{"formula": "Ni3Si", "sg": "Pm-3m", "case": "Ar migration by the interstitial mechanism, at rest Ar takes a site of Si and pushes that atom out, at the highest saddle for diffusion in three dimensions, Ar next to 9 Ni and 4 Si, host Ni displaced off the lattice sites", "xc": "r2SCAN meta-GGA", "vibrational energy ħω of Ar in the fixed host (lower of two modes across the path) [meV]": 27, "vibrational energy ħω of Ar in the fixed host (higher of two modes across the path) [meV]": 30}
{"formula": "aqueous cleavage of the Si-Si bond of Si(OH)2-Si on an edge of a ten-atom silicon cage capped with H, as on a (100) face (a cluster model of silicon), by HF2⁻ with NH4⁺", "case": "3 additional explicit water molecules, 1 M preassociated etchant, associative pathway", "xc": "ωB97M-V/SMD//B3LYP-D4", "remark": "this method missed its lab check", "Gibbs energy of the product complex relative to the separated reactants (25 °C) [kJ/mol]": -81.3}
{"formula": "a shorted capacitor of polar (Pca21) Hf0.5Zr0.5O2 (001) between W(110) electrodes", "case": "8 cation planes thick, ordered alloy, bcc W strained to fit the film, abrupt single-domain model, polarization counted from cubic fluorite, with Ta in place of all the outermost cations and 1/2 O added for each outermost cation at its top interface, polarized away from the top interface", "xc": "r²SCAN+rVV10", "remark": "not checked against measurements", "out-of-plane electric field in the film (negative if it opposes the polarization) [MV/cm]": 0.0}
{"formula": "amorphous indium gallium oxide with an atomic In:Ga ratio of 2:1", "case": "O atom (bonded to 2 In and 1 Ga; 2.53 Å from the defect) at an O vacancy with one H 2.6 Å away (charge -1; as H on metal; the missing O was bonded to 3 In and 1 Ga; the metals nearest to the vacant site are In at 1.7 Å, Ga at 2.2 Å, In at 2.2 Å, Ga at 2.5 Å and Ga at 3.5 Å)", "xc": "LAK on r²SCAN geometries", "remark": "such values missed their lab check; a learned potential made the glass; metals trap two of the electrons, and in HSE06 such forms are almost never as stable as charge +1", "quadrupole coupling C_Q of ¹⁷O [MHz]": 5.22}